Fd-3m Si(100) on I-42d MgGeP2(001), fit 3 | r2SCAN+rVV10 | work of separation: 1.89 J/m² | shortest distance across: 2.16 Å | interface dipole: -0.34 eV